Computed values

1. BaCuSe2, film, in (001) orientation,, about 9 Å thick (on the ordered crystal's own axes), with Te for the outermost Se: rev-vdW-DF2 electron work function 5.34 eV
2. AgSnMnTe3, (001) film, about 9 Å thick (on the ordered crystal's own axes): LDA electron work function 5.00 eV
3. CaFe2SiP, (100) film, about 8 Å thick, with Ba for the outermost Ca: HSE (remark: doubtful) electron work function 2.79 eV
4. (100) HfNiGe2 surface (Pmn2_1), 3.9 Å film: GGA-PBEsol electron work function 4.81 eV
5. Ti2CO (I41/amd), (110) surface, 7.5 Å film: vdW-DF2 electron work function 3.17 eV
6. (010) VWGeSi3 surface (Amm2), 9.0 Å film: GGA-PBEsol electron work function 4.36 eV
7. (100) La3GeN surface (P4/mbm), 7.0 Å film: r²SCAN electron work function 2.53 eV
8. (001) ScMnGe surface (P4/nmm), 20.2 Å film: LDA electron work function 3.31 eV
9. LaAuAgGe2 (I-4m2), (100) surface, 4.4 Å film: HISS (remark: doubtful) electron work function 3.99 eV
10. (100) CaSc2Pd2 surface (P4/mbm), 7.8 Å film: r²SCAN electron work function 3.53 eV
11. (101) V5S4 surface (I4/m), 5.9 Å film: r2SCAN+D3(BJ)-ATM electron work function 3.83 eV
12. (100) Pt5Al surface (C2/m), 17.2 Å film: r2SCAN+SOC electron work function 5.36 eV
13. (100) ZrCoSi surface (P4/nmm), 13.0 Å film: HSE electron work function 3.84 eV
14. (100) SrZnIn2Sn surface (I4mm), 9.5 Å film: r2SCAN+D3(BJ) electron work function 3.95 eV
15. Au5Sn4 (I4/m), (001) surface, 6.1 Å film: HSE (remark: doubtful: the k-mesh, or the interpolation on it, may be too coarse) electron work function 4.57 eV
16. (001) Zr4NbC4 surface (I4/m), 7.0 Å film: r²SCAN electron work function 3.61 eV
17. (110) CoAg3Zn4 surface (P4/mmm), 10.1 Å film: LDA electron work function 4.50 eV
18. NbCr2Se6, neutral Nb-on-Cr antisite in a sheet, 27-atom cell: GGA-PBEsol electron work function 5.14 eV
19. (11-20) Pt2SnBi surface (P-6m2), 4.2 Å film: HSE12s (remark: doubtful) electron work function 4.20 eV
20. (11-20) Nb4SnC2P surface (P-6m2), 4.9 Å film: HSE electron work function 3.86 eV
21. Nb3VTe8 (R-3m), ultrathin sheet, 3 layers: rVV10 (remark: not the ground state) electron work function 4.78 eV
22. (11-20) SrCa2Zn2Ga2 surface (R-3m), 6.7 Å film: r²SCAN electron work function 3.18 eV
23. Mg4CuIn (C2/c), (001) surface, 9.9 Å film: HSE electron work function 3.57 eV
24. (100) RuNi4Al5 surface (C2/m), 17.8 Å film: HISS electron work function 4.28 eV
25. BaZn, (110) film, about 11 Å thick, with Ca for the outermost Ba: MS-PBEl electron work function 2.88 eV
26. (110) Ta2MoCo surface (P4/mmm), 8.9 Å film: GGA-PBEsol electron work function 4.70 eV
27. (100) CdSnZn2Te4 surface (C2/m), 13.7 Å film: GGA-PBEsol electron work function 4.50 eV
28. CmAs, (001) film, about 12 Å thick, with Er for the outermost Cm: HSE electron work function 3.98 eV
29. (11-20) HfNbCN surface (P3m1), 7.8 Å film: r2SCAN+SOC electron work function 4.03 eV
30. (11-20) Mo2C surface (R-3m), 5.9 Å film: HSE electron work function 3.98 eV; vs observed: Mo2C (phase not stated): work function = 4.74 eV
31. Ca5Ag4Zn, film, in (101) orientation,, about 7 Å thick ({510} on the underlying cubic axes): HSE electron work function 3.17 eV
32. MgZr2Pt, film, in (110) orientation,, about 12 Å thick: GGA-PBEsol electron work function 3.90 eV